Compound, Space group, Theory, Remark, Energy of formation [eV per atom], lab value
AlIn5Sb3As3, P3m1, LDA, -, -0.15, -
Al2Ta4CN, P-31m, OFR2, doubtful: it includes the strain energy of another functional's geometry, -0.66, -
Ga4N2AsSb, Pmm2, PBEsol, -, -0.03, -
Zr2TeSe, P-1, r2SCAN, -, -1.20, -
CuMoO4, P2/c, r2SCAN, -, -1.67, CuMoO4 (P-1): formation enthalpy = -225 kcal/mol (298 K)
BaSrLaRuO6, F-43m, r2SCAN, not the ground state, -2.59, -
HfMo3Se2Te6, P3m1, r2SCAN+rVV10, -, -0.52, -
NiCo3Fe12, Pm-3m, AM05, doubtful: it includes the strain energy of another functional's geometry, 0.02, -
AuAlB4, P6/mmm, MACE-MPA-0 (machine-learned potential), -, 0.28, -
Cr2O, Pbcn, r2SCAN, -, -0.43, -
CuLuBaS2Se, Cmcm, BLYP, doubtful: it includes the strain energy of another functional's geometry, -1.76, -
TlYbF3, Pm-3m, SevenNet-l3i5 (machine-learned potential), -, -3.26, -
Fe3Ti, Pm-3m, MS-B86bl, doubtful, -0.08, -
Ni4ReY, F-43m, PBEsol, -, 0.01, -
C6H4BCl3N2Se, C2/m, PBEsol+D3(BJ), doubtful: it includes the strain energy of another functional's geometry, -0.22, -
In3Pd3Ni4, P2/m, rVV10, doubtful: it includes the strain energy of another functional's geometry, -0.06, -
CdIn2GeAs4, I-42m, MACE-MPA-0 (machine-learned potential), -, -0.17, -
Sb4S3, R-3m, r2SCAN-L, doubtful: it includes the strain energy of another functional's geometry, -0.15, -
Sn2Cu4MgSr, R-3m, PBEsol, -, -0.17, -
InSbCl6, C2/m, PBEsol, -, -0.94, -
AlGa2B2As5, R3m, r2SCAN, -, -0.15, -
HgCd3TeSe3, R3m, PBEsol, -, -0.42, -
ZnBeCdMgS4, I-4, PET-OMAD-S (machine-learned potential), -, -0.96, -
Pb3Ge3Si2, R3m, vdW-DF, doubtful: it includes the strain energy of another functional's geometry, 0.29, -